{"compound": "Hf5TaAg2", "space_group": "P-4m2", "method": "r2SCAN", "calculated energy gap [eV]": 0.0}
{"compound": "Ba2 Hf1 O1 S3", "space_group": "Immm, no. 71", "method": "AM05", "calculated energy gap [eV]": 1.5}
{"compound": "Na2Li4UO6", "space_group": "P-3m1", "method": "HSE06", "volume [Å^3/atom]": 13}
{"compound": "Ca6 Si5 Sn1 Sr6", "space_group": "P-6, no. 174", "system": "+0.75% biaxial strain in the (0001) plane", "method": "PBE0", "calculated minimum direct band gap [eV]": 1.001}
{"compound": "ScGe2", "space_group": "Cmcm", "system": "+2.25% shear strain between [100] and [001]", "method": "v2-sregTM", "N(E) within ~0.2 eV of E_F [states/eV per atom]": 0.395}
{"compound": "Cl1 Co1 Te1", "space_group": "C2/m, no. 12", "method": "rVV10", "remark": "doubtful", "conduction-band effective mass [m_0]": 0.66}
{"compound": "fluorite-type PtSn2", "system": "+6.75% shear strain between [110] and [001]", "method": "PBEsol", "N(E) within ~0.2 eV of E_F [states/eV per atom]": 0.370, "Fermi velocity averaged over the Fermi surface [10⁵ m/s]": 8.163, "strain energy [meV/atom]": 9.306, "shear stress [GPa]": 1.806}
{"compound": "Co2 Ga1 Ir2 Mn2 Si1", "space_group": "P-4m2, no. 115", "system": "-0.75% biaxial strain in the (001) plane", "method": "PBEsol", "magnetization M [μ_B/atom]": 1.1}
{"compound": "ordered Al0.5Ga0.5Te", "space_group": "P4/nmm, no. 129", "method": "r2SCAN", "volume [Å^3/atom]": 25}
{"compound": "Fe1 Mn3 Pd4", "space_group": "P2/m, no. 10", "system": "+0.5% biaxial strain in the (001) plane", "method": "vdW-DF2", "magnetization M [μ_B/atom]": 2.0}
{"compound": "Al1 Mg1 Ru1", "space_group": "Amm2, no. 38", "method": "r²SCAN+D3(BJ)-ATM", "heat of formation [eV per atom]": -0.3}
{"compound": "Ge1 O8 Pb5", "space_group": "P-1, no. 2", "system": "+2% biaxial strain in the (001) plane", "method": "vdW-DF-cx", "remark": "doubtful", "hole conductivity effective mass (directional harmonic mean) [m_0]": 2.054}
{"compound": "chalcopyrite AgTlTe2", "system": "on the lattice of AgInTe2", "method": "PET-OMat-S (machine-learned potential)", "elastic stiffness coefficient c44 [GPa]": 16.44, "Voigt-Reuss-Hill Poisson ratio ν_VRH": 0.369, "v_L (polycrystal) [km/s]": 2.824, "transverse acoustic velocity v_T in polycrystalline form [km/s]": 1.288, "Debye characteristic temperature from elastic data [K]": 132.1}
{"compound": "Bi2 Li1 O6 Os1", "space_group": "R3, no. 146", "method": "PBEsol", "volume [Å^3/atom]": 13}
{"compound": "Mo1 Pt3", "space_group": "P63/mmc, no. 194", "method": "r2SCAN", "transverse acoustic velocity v_T in polycrystalline form [km/s]": 2.391, "Debye characteristic temperature from elastic data [K]": 322.1}
{"compound": "In1 O3 Ru1", "space_group": "Pnma, no. 62", "system": "on the lattice of YRuO3", "method": "WC", "magnetization M [μ_B/atom]": 0.2}
{"compound": "Bi1 C3 Lu1 N6", "space_group": "R3, no. 146", "method": "LAK", "threshold energy for strong absorption (10 per micrometer) [eV]": 3.418, "reflectivity at 589 nm [%]": 14.98, "n(589 nm)": 2.263, "589 nm extinction coefficient": 0.000, "n(193 nm)": 1.518, "193 nm extinction coefficient": 1.047}
{"compound": "Hf2 S2 Se1 Te1", "space_group": "Cm, no. 8", "system": "Cm order with 30% unlike pairs", "method": "BEEF-vdW", "remark": "doubtful: it includes the strain energy of another functional's geometry", "ΔE relative to the Pm ordered structure (60% unlike pairs) [meV/atom]": -8.438}
{"compound": "SOCl2", "space_group": "P21/m", "method": "PBEsol+D3", "remark": "doubtful", "conduction-band effective mass [m_0]": 3.06}
{"compound": "Mo1 Nb1 Re1 Se8 W1", "space_group": "Pmm2, no. 25", "system": "+0.75% biaxial strain in the (010) plane", "method": "HSE06+D3(BJ)", "calculated energy gap [eV]": 0.0}
{"compound": "Ni3 O4 Sr1", "space_group": "Cmmm, no. 65", "system": "on the lattice of SrCu3O4", "method": "r2SCAN", "calculated energy gap [eV]": 0.0}
{"compound": "Ga1 Ni9 Sc2", "space_group": "P4/mmm, no. 123", "system": "-2.4% biaxial strain in the (001) plane", "method": "HSEsol", "remark": "doubtful: the cells may be in different spin or electronic states, so their differences needn't come from the stated change", "volume [Å^3/atom]": 11}
{"compound": "Ga1 Ni1 Pd1 Ti1", "space_group": "F-43m, no. 216", "method": "LDA (VWN)", "N(E) within ~0.2 eV of E_F [states/eV per atom]": 0.843, "Fermi velocity averaged over the Fermi surface [10⁵ m/s]": 2.810}
{"compound": "C16H15", "space_group": "P-1, no. 2", "system": "at 1.5 GPa", "method": "LDA", "calculated energy gap [eV]": 1.2}
{"compound": "Ba1 O6 Pb1 Sn2", "space_group": "Amm2, no. 38", "system": "-1% biaxial strain in the (001) plane", "method": "r2SCAN", "conduction-band effective mass [m_0]": 0.26}
{"compound": "C17H15AsO4", "space_group": "P1, no. 1", "method": "r²SCAN+D3(BJ)-ATM", "remark": "doubtful", "conduction-band effective mass [m_0]": 3.15}
{"compound": "ordered Ga0.5Al0.5Se", "space_group": "I4/mcm, no. 140", "method": "PET-MAD-S 1.6 (machine-learned potential)", "remark": "without LO-TO splitting", "highest Γ-point phonon frequency [cm^-1]": 420}
{"compound": "Au4 Cu3", "space_group": "Immm, no. 71", "method": "HSE06", "calculated energy gap [eV]": 0.0}
{"compound": "Co6 Ge2 Sc3 U1", "space_group": "P3m1, no. 156", "system": "+1% biaxial strain in the (0001) plane", "method": "HSE06", "volume [Å^3/atom]": 14}
{"compound": "Rh5MgAl4", "space_group": "P4/mmm", "method": "PET-OMat-S (machine-learned potential)", "elastic stiffness coefficient c44 [GPa]": 98.63, "Voigt-Reuss-Hill Poisson ratio ν_VRH": 0.257, "v_L (polycrystal) [km/s]": 6.186, "transverse acoustic velocity v_T in polycrystalline form [km/s]": 3.537, "Debye characteristic temperature from elastic data [K]": 487.6}
{"compound": "Cr1 N1 Ru2 Zn1", "space_group": "P4/mmm, no. 123", "method": "GAM", "N(E) within ~0.2 eV of E_F [states/eV per atom]": 0.521, "spin polarisation near the Fermi level [%]": 40.79, "VRH shear modulus G [GPa]": 116.2, "isotropic Young's modulus in the Voigt–Reuss–Hill (VRH) scheme [GPa]": 285.8, "elastic stiffness coefficient c11 [GPa]": 362.5, "elastic stiffness coefficient c12 [GPa]": 107.5}
{"compound": "Mo3 V1", "space_group": "Fm-3m, no. 225", "system": "at 7.5 GPa", "method": "r2SCAN", "reflectivity at 589 nm [%]": 60.05, "n(193 nm)": 0.940}